First-principles data

With DD-PBE0, we obtain for Bi2Sr5OTe [P4/mmm] (at 4.5 GPa) a calculated direct gap Eg,dir of 1.006 eV.